DFT-r2SCAN predicts that an O atom (bonded to 3 In and 1 Ga; 3.37 Å from the defect) at an O vacancy holding two H (charge +2; as one H on metal and a hydroxyl; the missing O was bonded to 1 In and 2 Ga; nearest metals Ga at 1.9 Å, Ga at 2.1 Å, In at 2.3 Å, Zn at 2.9 Å and Zn at 3.1 Å) in InGaZnO₄ with an amorphous structure (remark: not checked against measurements; a learned potential made the glass; includes a lasting rearrangement of the glass; without the cell's charged background, about 0.2 eV higher per unit of positive charge; with the core hole its sign may differ) has an O 1s BE shift (initial state only) vs. mean O BE of the defect-free film of 0.59 eV and a defect-induced initial-state shift in the O 1s binding energy of the same atom of -0.09 eV.
r2SCAN with semicore states gives an O atom (bonded to 3 Ga and 1 Zn at 1.86 to 2.38 Å) in amorphous In-Ga-Zn oxide (In:Ga:Zn = 1:3:2) (defect-free, quenched sample 3) (remark: such values missed their lab check; a learned potential made the glass) a C_Q (e²qQ/h) of ¹⁷O of 3.33 MHz.
r2SCAN+rVV10 predicts that (tert-butylimido)tris(dimethylamido)tantalum adsorbed on a full inhibitor layer of (dimethylamino)trimethylsilane (bound by SiMe3(NMe2) → SiC5H14N* + ½ H2; 1.9 per nm²) on clean Ru(0001) (1.57 nm² cell) (remark: not checked against measurements) has a non-dissociative adsorption energy (negative if bound) of -0.33 eV.
transition-state theory with Eckart tunneling on ωB97M-V//ωB97X-D3(BJ) predicts that the protolysis reaction MoCl₄(g) + HN(CH₃)₂(g) → Mo(N(CH₃)₂)Cl₃(g) + HCl(g) (remark: this method missed its lab check on rates) has a log10 P_rxn (per collision, T = 100 °C, high-pressure limit) of -9.0, a log10 P_rxn (per collision, T = 200 °C, high-pressure limit) of -8.1, a log10 P_rxn (per collision, T = 300 °C, high-pressure limit) of -7.4 and a log10 P_rxn (per collision, T = 400 °C, high-pressure limit) of -6.9.
transition-state theory on optB88-vdW//r2SCAN+rVV10 gives the reaction HfCl4 → HfCl3* + Cl* at a full inhibitor layer of butylphosphonic acid (bound by BuPO3H2 → PC4H10O3* + ½ H2; 5.4 per nm²), less one molecule per cell, on clean W(110) (1.48 nm² cell, gas at 10 Pa) (remark: not checked against measurements; from a constrained structure, not a true saddle; the inhibitors move aside, over an unknown barrier; the reference layer relaxed to a lower form; the top may be a constrained point on the way into the layer; with estimated vibrations) an Arrhenius activation energy referenced to the adsorbed state at 250 °C of 1.03 eV, a log10 of the first-order rate constant for reaction of the adsorbed species, in s⁻¹, at 250 °C of 2.1, a lg(k_rev/s⁻¹), T = 250 °C of 6.0 and a log10(r_fwd / s⁻¹) per site at 250 °C, reverse reaction neglected of -5.1.
HSE06 on r2SCAN+rVV10 geometries predicts that a free-standing (112) film of 6 cation layers cut from tetragonal (P42/nmc) HfO2 (indexed on a 3.6 × 3.6 × 5.2 Å cell, bare, held to its symmetry) (remark: this method missed its lab check; keeps its phase only while its symmetry is held; the k-mesh can miss a band edge) has a bulk-referenced ionization potential (average of the two surfaces) of 7.00 eV.
ωB97M-V//ωB97X-D3(BJ) predicts that the reaction Mo(CO)₄(PF₃)⁺(g) → Mo(CO)₄(g) + PF₃⁺(g) (remark: not checked against measurements; far from the other functionals) has an energy change on dissociation at 0 K of 4.94 eV.
ωB97M-V//ωB97X-D3(BJ) predicts that gaseous InF(NH2) (name: amidofluoroindium) has an In 5s component of the MO emptied upon vertical ionization of 44 %, a N 2p component of the MO emptied upon vertical ionization of 20 %, an In 5p component of the MO emptied upon vertical ionization of 18 %, a F 2p component of the MO emptied upon vertical ionization of 8 %, a proportion of the orbital losing an electron on vertical ionization that is not described by the free atoms' occupied shells of 6 % and a √⟨r²⟩ of the orbital emptied upon vertical ionization of 1.8 Å.